Calculations on a neutral Zn vacancy in MgCd2ZnS4 in P3m1 (32-atom cell, from the pure elements) with DFT-PBEsol yield a defect formation enthalpy ΔHf of 4.0 eV.
Calculations on a (001)-oriented surface of BiAsO₄ in I4₁/a (film 11.9 angstroms in thickness) with HSE06@PBE yield a computed Eg^dir of 3.966 eV.
With PBE+D3(BJ), we obtain for the (11-20) surface of CdZn3S4 in P3m1 (3.9 Å film) a VBM depth below vacuum of 6.1 eV.
Calculations on Cs₂Pb₂BrCl₅ in I4/mmm with DFT-PBEsol yield a volume of 36 Å^3/atom.